DFT-r2SCAN predicts that Nb3AsTe3 [P63/m] has a cell volume per atom of 24 Å3/atom. DFT-r2SCAN gives Hf2Ti [P63/mmc] a D_calc of 10.88 g/cm3, an E_compound − E_competing phases of 19 meV atom⁻¹, a cohesive energy E_c of 5.79 eV atom⁻¹ and a DOS at E_F of 0.69 per eV per atom. r2SCAN+rVV10 predicts that cubic LaMg(100)/monoclinic InGa3N4(010) [wurtzite (11-20)] has a shortest interfacial contact distance of 2.21 Å and an interface dipole (ID) of -1.94 eV. DFT-HSE06 predicts that MgZn4Se5 [P3m1] has a calculated band gap of 2.5 eV. HSE06 + spin-orbit coupling gives the gallium nitride/In0.3125Al0.375Ga0.3125N interface, pseudomorphic on GaN(10−10) a calculated energy gap of GaN of 3.22 eV and a calculated energy gap of In0.3125Al0.375Ga0.3125N of 2.79 eV. r2SCAN+rVV10 with HSE06 band edges gives cuprite cuprous oxide (110)/orthorhombic potassium sulfate (010) an E_v(Cu2O) - E_v(K2SO4) of 3.60 eV and an E_c(Cu2O) - E_c(K2SO4) of -2.03 eV. r2SCAN with HSE06 band edges predicts that the Cd2SeTe(001)/iridium interface (remark: this method failed a lab check: a barrier's change between two contacts on one III–V crystal; this method failed a lab check: a barrier's change between two nitrides or other such compounds on Si or Ge) has a Schottky barrier to the conduction band of 0.102 eV and a Schottky barrier to the valence band of 0.995 eV. r2SCAN+rVV10 with HSE06 band edges gives a bilayer with platinum diselenide on top of tin selenide an E_c(PtSe2) - E_c(SnSe) of -0.649 eV. r2SCAN+rVV10 with HSE06 band edges gives D03 LaMg3(100) on chalcopyrite CaGeN2(001) (remark: this method failed a lab check: a barrier's change between two metals on one substrate) a Schottky barrier to the conduction band of 1.62 eV and a Schottky barrier to the valence band of 2.39 eV. r2SCAN+rVV10 predicts that cubic silicon(110)/orthorhombic gadolinium aluminate (001) has a work of separation of 2.10 J/m2, a shortest interfacial contact distance of 1.77 Å and an interface dipole (ID) of 2.22 eV. r2SCAN+rVV10 with HSE06 band edges gives cubic calcium telluride (100)/cubic barium stannate (100) an E_v(CaTe) - E_v(BaSnO3) of 2.49 eV and an E_c(CaTe) - E_c(BaSnO3) of 1.93 eV. r2SCAN+rVV10 predicts that rock salt-structured zirconium nitride (001) with a bismuth(0001) overlayer has a work of separation of 0.970 J/m2, a work of adhesion (capped at twice the metal surface energy) of 0.622 J/m2, a contact angle θ of 0 ° and an interfacial spacing d of 3.02 Å. r2SCANh gives NiTeO4 [P21/c] a formation energy from the elements of -1.2 eV atom⁻¹. In the lab, BiNbO4 (phase not stated) shows a density of 7.297 g/cm³ (from XRD lattice parameters). DFT-r2SCAN predicts that BiNbO4 [Pnna] has a D_calc of 7.24 g/cm3, an E_compound − E_competing phases of -38 meV atom⁻¹ and a cohesive energy E_c of 5.65 eV atom⁻¹. r2SCAN+rVV10 gives Cmcm DyCl3(010) on P-3m1 Ge2Sb2Te5(0001) a work of separation of 0.202 J/m2, a shortest interfacial contact distance of 3.76 Å and an interface dipole (ID) of -0.0837 eV. r2SCAN+rVV10 gives tetragonal NbRu(110)/monoclinic copper germanium selenide (010) (remark: this method failed a lab check: work of separation) a work of separation of 2.88 J/m2. r2SCAN+rVV10 with HSE06 band edges gives face-centered cubic rhodium(110) on bixbyite dysprosium oxide (110) (remark: this method failed a lab check: a barrier's change between two metals on one substrate; 4f levels left out) a Schottky barrier to the conduction band of 2.34 eV and a Schottky barrier to the valence band of 3.15 eV. r2SCAN+rVV10 predicts that body-centered cubic molybdenum(100)/cubic hafnium nitride (100), coincidence cell 2 has a work of separation of 3.02 J/m2, a shortest interfacial contact distance of 2.45 Å and a work function difference (Mo minus HfN) of 1.68 eV. r2SCAN+rVV10 gives face-centered cubic gold(111)/orthorhombic strontium carbonate (001) a shortest interfacial contact distance of 3.07 Å and an interface dipole (ID) of 1.15 eV. DFT-r2SCAN gives In2Si2O7 [P21/c] a r2SCAN work of adhesion to Ag(001) of 0.66 J/m2, a r²SCAN-calculated excess energy per unit area of the interface with Ag(001) of 1.42 J/m2 and a wetting ratio with the silver (001) surface calculated using the r²SCAN meta-GGA of 0.33. r2SCAN+rVV10 with HSE06 band edges gives tetragonal barium orthostannate (001)/orthorhombic perovskite barium titanate (100), coincidence cell 3 an E_v(Ba2SnO4) - E_v(BaTiO3) of 0.127 eV and an E_c(Ba2SnO4) - E_c(BaTiO3) of 1.03 eV. r2SCAN+rVV10 with HSE06 band edges predicts that a bilayer with hafnium diselenide on top of platinum disulfide has an E_c(HfSe2) - E_c(PtS2) of -0.487 eV. DFT-r2SCAN gives Cd on BP(110) an interfacial energy of 1.52 J/m2. r2SCAN+rVV10 gives a bilayer with tin disulfide on top of bismuth oxybromide an interlayer binding energy of 11.6 meV/Å², a vdW gap width of 3.41 Å and an interfacial dipole shift of 0.0427 eV.